Calculated properties

Calculations on the band of the Si-H stretch of SiH bonded to Ge and two Si (one mode per cell) beside the reacting site before the step SiHCl3(g) → SiHCl2* + Cl* (at two bonded surface atoms (bare Ge and bare Ge)) on H/Si(110) (H-capped everywhere but the reacting site) (lateral cell size 1.3 nm²) with r2SCAN+rVV10 yield a harmonic frequency of 2130 cm^-1, an anharmonicity-corrected wavenumber (Morse model) of 2049 cm^-1 and a harmonic frequency of the deuterated isotopologue (D replacing H) of 1532 cm^-1. Calculations on the cleavage of the Si–Ge bond by aqueous OH⁻ in the Si(GeH₃)(SiH₃)(OH)-GeH₃ cluster model of SiGe (explicit solvation by 3 further H2O, 1 mol dm⁻³ etchant, by an associative mechanism) with ωB97M-V/SMD//B3LYP-D4 (remark: this method missed its lab check; ωB97M-V's barriers for Ge and SiGe are far above those from measured etch rates) yield a free energy of activation ΔG_act (25 °C, max. rise from reactants or any prior minimum) of 57.9 kJ mol⁻¹, a log10 of the per-bond transition state theory rate in s⁻¹ at 25 °C in 1 M etchant of 2.7 and a decimal logarithm of the second-order Eyring rate coefficient per bond in dm³ mol⁻¹ s⁻¹ at 25 °C and infinite dilution of 5.3. Calculations on the Nb-Ca pair (Nb_Hf–Ca_Hf) in monoclinic HfO₂ [P2₁/c] (most stable configuration of each charge state) with DD-r2SCAN (remark: not checked against measurements) yield a lowest principal value of the defect elastic dipole, q = -1, Fermi energy at the valence-band maximum (expansion positive) of 2.1 eV, a middle principal elastic dipole moment at charge -1, Fermi level at VBM (sign convention: positive expands the crystal) of 4.8 eV and a highest principal component of the elastic dipole tensor, P_max (charge state -1, Fermi level at the valence band maximum, positive for expansion of the host) of 9.8 eV. Calculations on near-interfacial O_i defect in an a-HfO₂/a-In₂O₃ stack (1.1 Å into the amorphous In2O3 from interface 2, bonded to 2 In + 1 O at charge +2, bonded to 1 Hf + 3 In at charge -2) with HISS (remark: one site in one model; includes a wider rearrangement of the stack; the defect moves or rebonds away from this site; not converged with the cell's size; the same calculation in HSE06 missed its lab check) yield a spacing of the (q/q−1) and (q+1/q) charge transition levels, U_eff = ε(q/q−1) − ε(q+1/q), at q = -1 of -1.31 eV. With HISS, we obtain for a Si vacancy near the interface of SiO₂ on the polar faces of 4H-SiC (model 3) (in 4H-SiC, 3.2 Å from interface 1 on the Si face (0001) facing SiO₂, bonded to 4 C) (remark: one site in one model; a metastable level in HSE06; the defect moves or rebonds away from this site; the same calculation in HSE06 missed its lab check) a defect level (+1/-1) above EV of 4H-SiC of 1.96 eV. Calculations on the gas-phase dissociative ionization e⁻ + SiH3(NsBu2) → SiH3⁺ + NsBu2 + 2 e⁻ with CCSD(T)//ωB97X-D3(BJ) (remark: not checked against measurements) yield an Eth (thermochemical, 0 K) of 11.81 eV. With a mean-field microkinetic model on optB88-vdW//rev-vdW-DF2 (worse than guessing on published processes), we obtain for the thermal HfSi ALD cycle HfF₄/purge/SiH₃CH₃/purge on Si-terminated HfSi(210) (axes b < c < a) (doses: 10 Pa for 2 s then 100 Pa for 10 s, with 5 s purges) (remark: this model missed its lab check; saturation is unsure, as dense layers rebuild the surface; no growth of HfSi, with solid SiC favoured; that may be false, as this functional puts deposition too far uphill; not yet steady) a net Hf growth per cycle at 400 °C of 0.00 atoms/nm² and a net Si growth per cycle at 400 °C of 0.0079 atoms/nm². With optB88-vdW on rev-vdW-DF2 geometries, we obtain for an ordered monolayer of the amine C6H7N (R-NH2 → RNH2*, R = phenyl) on pristine (110) face of RuO₂ (surface density 3.4 molecules per nm², 2 in each cell) (remark: not checked against measurements; r2SCAN+rVV10's magnetism here may be an artefact; noisy by about 0.05 eV) a surface work function prior to functionalisation of 5.76 eV. With ωB97M-V/C-PCM//B3LYP-D4, we obtain for the aqueous oxidation of the Si-Ge bond of Si(OH)3-Ge(GeH3)3 (a cluster model of SiGe) by peracetic acid (3 further explicit waters, etchant at 1 mol/L, multistep oxidation) (remark: this method missed its lab check; the change with temperature is unreliable; ωB97M-V's barriers for Ge and SiGe are far above those from measured etch rates) a log10 of the per-bond transition state theory rate in s⁻¹ at 80 °C in 1 M etchant of -2.7. Calculations on an In atom (with a share of the trapped electrons; neighbours O at 2.22, 2.26, 2.32 and 2.35 Å; nearest metal Zn at 2.97 Å; 1.72 Å from the defect) at an O vacancy (charge 0; the missing O was bonded to 3 In and 1 Zn; nearest metals In at 1.7 Å, Zn at 1.8 Å, In at 2.1 Å, In at 2.6 Å and Zn at 3.5 Å) in amorphous multicomponent oxide with In, Ga and Zn cations in a mole ratio of 2:1:2 with LAK ΔSCF on r2SCAN geometries (remark: not checked against measurements; a learned potential made the glass) yield an In 3d chemical shift in binding energy, referenced to the average of all In sites in the defect-free film of -0.03 eV. Calculations on the band of the bend of CH bonded to two C (mixed with the C-C stretch of CH bonded to two C; the 4th highest in wavenumber of 9 such; one mode per cell) at the reacting site after the step N-H* + SiPh(OMe)3 → N-SiPh(OMe)2* + MeOH on β-Si₃N₄(0001) (NH₂: 6.0 nm⁻², NH: 6.0 nm⁻²) (lateral cell size 1.5 nm²) with r2SCAN+rVV10 (remark: not checked against measurements; the product may have lower forms) yield a surface-normal component of the infrared intensity per cell of 0.3 km/mol. With HSE06 on r2SCAN geometries, we obtain for an O atom (bonded to 2 Ga and 1 Zn; 2.52 Å from the defect) at interstitial H (charge -1; as a hydroxyl; nearest metals Zn at 2.3 Å, Zn at 2.4 Å, Zn at 2.6 Å, Ga at 2.8 Å and Ga at 3.5 Å) in amorphous In-Ga-Zn oxide (In:Ga:Zn = 1:2:1) (remark: such values missed their lab check; a learned potential made the glass; metals trap two of the electrons, and in HSE06 such forms are almost never as stable as charge +1; includes a lasting rearrangement of the glass) a nuclear quadrupole coupling constant C_Q of ¹⁷O of 4.38 MHz. With TASK on r2SCAN+rVV10 geometries, we obtain for a ferroelectric Pca2_1 Hf₀.₅Zr₀.₅O₂(001) film sandwiched between W(110) electrodes under short-circuit conditions (8 cation planes, ordered alloy, bcc W strained to fit the film, single-domain abrupt model, P vs cubic fluorite, top-interface electrode layer of Mo instead of W, P↑ toward the top) (remark: not checked against measurements) a ΔΦBn at the top interface vs. the unmodified interface of -0.47 eV. With RPBE on r2SCAN geometries, we obtain for substitutional Pt on the Ru site in amorphous Ru₈₀P₂₀ (average over sites) (remark: the same calculation in r2SCAN missed its lab check; a learned potential made the glass; sites were chosen for an easy hop of the host's atom) a vacancy-hop activation energy relative to Ru self-diffusion (migration barrier difference minus binding energy) of -0.22 eV. With r2SCAN+rVV10, we obtain for XeF₂ on clean Pd(111) (associative (non-dissociative) adsorption at 0.95 nm⁻²) (remark: this method missed its lab check; at best metastable, as a reacted form is lower in r2SCAN+rVV10) an adsorption energy, defined as E(adsorbate/surface) − E(surface) − E(free adsorbate) of -0.52 eV. Calculations on an O atom (neighbours Ga at 1.84 Å (which has 4 O), Ga at 2.05 Å (5 O), Zn at 2.14 Å (5 O), Zn at 2.34 Å (4 O)) in amorphous multicomponent oxide with In, Ga and Zn cations in a mole ratio of 2:3:1 (no defects, quench #3, broadening = 1 eV, energy calibrated to expt. ZnO peak) with r2SCAN with a full core hole (remark: not checked against measurements; a learned potential made the glass) yield a maximum cross-section σ_max of the 1st of 3 O K-edge absorption peaks of 1.49 Mb, an O K-edge XAS peak cross-section (peak 2 of 3) of 0.52 Mb and a maximum cross-section of the 3rd of 3 peaks in the O K-edge absorption spectrum of 0.50 Mb. With LAK on r2SCAN geometries, we obtain for MgZnO2 (Pmc21) with Ga on 6.25% of the Zn sites (1.3×10²¹ cm⁻³) (ordered alloy, periodic array of neutral dopants, at the undoped r2SCAN lattice, no spin-orbit coupling) (remark: not checked against measurements) an EF − EC of 1.081 eV. With DFT-r2SCAN, we obtain for an In atom (bonded to 6 O; to 5 O without the defect; 2.83 Å from the defect) at interstitial H (charge -1; as a hydroxyl; nearest metals In at 2.5 Å, In at 2.6 Å, In at 2.8 Å, In at 2.8 Å and In at 3.0 Å) in In₂O₃ (amorphous) (remark: such values missed their lab check, which had only other elements; a learned potential made the glass; it may ionize in a larger cell; metals trap two of the electrons, and in HSE06 such forms are almost never as stable as charge +1; includes a lasting rearrangement of the glass) a nuclear quadrupole interaction constant C_Q(¹¹⁵In) of 309 MHz and an asymmetry parameter of the nuclear quadrupole interaction of 0.50. With HISS, we obtain for N_O near the interface of the SiO₂-capped polar faces of Al₀.₂₅Ga₀.₇₅N (5.5 Å into the amorphous SiO2 from interface 2, the N face, (000-1), of Al0.25Ga0.75N against SiO2, at a site bonded to 2 Si, Fermi level at the VBM of Al0.25Ga0.75N, against N2 molecules and O2 molecules) (remark: one site in one model; not converged with the cell's size; not checked against measurements) a formation energy (q = +2) of 1.06 eV. With rev-vdW-DF2, we obtain for SiH₂I₂ on tetragonal MoSi₂(112), Si-terminated, precovered with C₆H₆ (1.8 nm⁻²) (simulation cell of 1.65 nm² in the surface plane) (remark: this method missed its lab check on clean surfaces; the clean surface's cell may differ in width) an adsorption energy relative to that on the clean surface (positive = destabilized) of -0.06 eV. Calculations on the gas-phase ligand-exchange reaction SiH₂I₂ + Ga(CH₃)₃ → SiHI₂CH₃ + GaH(CH₃)₂ with transition-state theory with Eckart tunneling on CCSD(T)//ωB97X-D3(BJ) (remark: not checked against measurements; its basis overbinds saddles with such heavy atoms, so the barrier is probably too low) yield a log₁₀ of the rate coefficient in cm³ molecule⁻¹ s⁻¹ at 100 °C in the high-pressure limit of -27.2, a log₁₀ of the rate coefficient in cm³ molecule⁻¹ s⁻¹ at 200 °C in the high-pressure limit of -24.7, a log₁₀ of the rate coefficient in cm³ molecule⁻¹ s⁻¹ at 300 °C in the high-pressure limit of -23.1 and a log₁₀ of the rate coefficient in cm³ molecule⁻¹ s⁻¹ at 400 °C in the high-pressure limit of -21.9. Calculations on the Li-Li pair (Li_Be–Li_Be) in bromellite (BeO) (most stable configuration of each charge state) with DFT-HSE06 (remark: its two charges lie on unlike sites or axes; not checked against measurements) yield a Fermi level above EV at which the stable charge state changes between 0 and -1, for a hydrostatic volume change of -1.5% of 0.919 eV, a Fermi level above EV at which the stable charge state changes between 0 and -1, for a hydrostatic volume change of +1.5% of 0.981 eV, a thermodynamic transition level ε(0/-1) relative to the valence band maximum under -2% biaxial strain in the (001) plane of 1.130 eV, a thermodynamic transition level ε(0/-1) relative to the valence band maximum under +2% biaxial strain in the (001) plane of 0.709 eV, a (0/-1) charge transition level above the VBM at -1% strain under uniaxial stress along [100], most favorable defect orientation of 1.098 eV and a (0/-1) charge transition level above the VBM at +1% strain under uniaxial stress along [100], most favorable defect orientation of 0.971 eV. Calculations on a Cu dopant on a Cd site in CdTe (most stable configuration of each charge state) with DFT-HSE06 (remark: not checked against measurements) yield a ΔE^f (q = 0, hydrostatic, ΔV/V0 = -1.5%) of -82 meV, a ΔE^f (q = 0, hydrostatic, ΔV/V0 = +1.5%) of 77 meV, an E_f(ε) − E_f(0) for charge state q = 0, biaxial strain ε = -2% in the (001) plane, most favorable orientation of -121 meV, an E_f(ε) − E_f(0) for charge state q = 0, biaxial strain ε = +2% in the (001) plane, most favorable orientation of -3 meV, a formation energy at -1% strain under [110] uniaxial stress relative to the unstrained crystal, charge state 0, energetically most favourable orientation of -46 meV and a formation energy at +1% strain under [110] uniaxial stress relative to the unstrained crystal, charge state 0, energetically most favourable orientation of -1 meV. With DFT-r2SCAN, we obtain for an O atom (bonded to 3 Ga; 2.59 Å from the defect) at interstitial H (charge -1; as a hydroxyl; nearest metals Ga at 2.4 Å, Ga at 2.6 Å, Ga at 2.8 Å, Ga at 2.8 Å and Ga at 2.9 Å) in Ga₂O₃ (amorphous) (remark: not checked against measurements; a learned potential made the glass; metals trap two of the electrons; without the cell's charged background, about 0.2 eV higher per unit of positive charge; with the core hole its sign may differ) an initial-state O 1s core-level binding energy shift relative to the O average in the defect-free film of -0.24 eV and a ΔEB(O 1s, initial state) with respect to the same site in the defect-free cell of -0.22 eV. With DFT-r2SCAN, we obtain for a Nb dopant on a Ti site in hexagonal TiB₂ [P6/mmm] (Δμi ≤ 0 and vacancy E_f ≥ 0 as the only bounds on the rich limits, no limits from other compounds) (remark: not checked against measurements; may not be converged with the cell's size) a solution energy of Nb under Ti-rich conditions, relative to bulk Nb of 0.84 eV and a solution energy of Nb under B-rich conditions, relative to bulk Nb of -2.52 eV. Calculations on the S-O pair (S_C–O_C) in cubic C [Fd3̄m] (Cs-symmetric defect, net charge +1) with RPBE at r2SCAN's lattice yield a mean O–C distance (defect O to 2 C neighbours) of 1.402 Å and a mean S–C distance (defect S to 3 C neighbours) of 1.697 Å. Calculations on an O vacancy with added S (charge 0; 0.4 Å into the amorphous Al2O3 from the interface; nearest its centre are S at 0.0 Å, Al at 2.3 Å and Al at 2.4 Å) in a stack of amorphous In₃GaZn₂O₈ with an amorphous Al₂O₃ overlayer with PBEsol on HSE06 geometries (remark: atoms' shifts narrowly missed their lab check; one small model of the interface; includes a wider rearrangement of the stack) yield a defect-induced Al 2p core-level binding-energy shift without final-state effects, for an individual atom 2.3 Å from the defect centre of 0.18 eV, a defect-induced Al 2p core-level binding energy shift (initial-state approximation, single atom at 2.4 Å from the defect centre, lower-valued of 2 groups there) of -0.36 eV, a defect-induced initial-state Al 2p binding-energy shift for one atom 2.4 Å from the defect center (higher-valued of 2 site types at that distance) of -0.02 eV, a defect-induced Al 2p core-level binding-energy shift without final-state effects, for an individual atom 2.5 Å from the defect centre of 0.22 eV, a defect-induced O 1s core-level binding-energy shift without final-state effects, for an individual atom 2.8 Å from the defect centre of -0.18 eV and an initial-state O 1s binding-energy shift caused by the defect (one atom 2.9 Å from the defect's centre, the 4th highest in value of 4 sorts there) of -0.51 eV. With r2SCAN+rVV10, we obtain for polar orthorhombic (Pca21) ZrO2 with Zn on 3.12% of the cation sites and Mo on 3.12% of the cation sites (stress-free, one quasi-random Zr30ZnMoO64 cell, uniform polarization reversal with the polar and spacer layers swapping roles) (remark: not checked against measurements) an energy of the switched state referenced to the as-built state, dopants staying on the same sites of -1.3 meV per formula unit and a Ps along c (ΔP/2) of 52.2 μC/cm2. With r2SCAN+rVV10, we obtain for a freestanding Hf₀.₅Zr₀.₅O₂ membrane with (112) faces and 8 cation layers, derived from the tetragonal P42/nmc polymorph (indices in the a, b, c = 3.6, 3.6, 5.2 Å setting, Hf/Zr alternating plane by plane, after adsorption of 2 H₂O per side per 37 Å² cell) (remark: not checked against measurements; it may have no barrier to the lower form; sensitive to the arrangement of H; only metastable) an average cation Bader charge in cation layer 1 (counted from the surface with the higher vacuum level) of 2.68 e, an average cation Bader charge in cation layer 2 (counted from the surface with the higher vacuum level) of 2.68 e, an average cation Bader charge in cation layer 3 (counted from the surface with the higher vacuum level) of 2.68 e, an average cation Bader charge in cation layer 4 (counted from the surface with the higher vacuum level) of 2.68 e, an average cation Bader charge in cation layer 5 (counted from the surface with the higher vacuum level) of 2.68 e and an average cation Bader charge in cation layer 6 (counted from the surface with the higher vacuum level) of 2.69 e. Calculations on Ru-for-Si substitution at the (011) twin interface in MnP-type NiSi (0.66 nm² per solute atom) with RPBE (remark: not checked against measurements) yield an E_seg at the most stable segregation site, relative to a substitutional site in bulk NiSi (negative if bound) of -0.16 eV. With r2SCAN+rVV10, we obtain for the etch step (*Ge)2GeF2 → the surface without it + GeF2(g) (GeF2 leaving; once the site has reacted with 1 HF) on Ge(111):H (1 H per top Ge) (periodic slab with a lateral area of 1.25 nm²) (remark: this method missed its lab check on barriers; the products lie above the transition state; the saddle covers only part of the step; the saddle may be that of another motion) a forward barrier height ΔE‡ of 1.55 eV and a ΔE_overall (maximum of later-state minus earlier-state energy, incl. desorption) of 2.20 eV. With optB86b-vdW on r2SCAN geometries, we obtain for Cd dissolved in trigonal V₂N [P3̄1m] (Δμi ≤ 0 and vacancy E_f ≥ 0 as the only bounds on the rich limits, no limits from other compounds) (remark: not checked against measurements) an equilibrium interstitial diffusion activation energy Q in the V-rich limit, measured from its lowest-energy site of 4.70 eV and an equilibrium interstitial diffusion activation energy Q in the N-rich limit, measured from its lowest-energy site of 6.34 eV.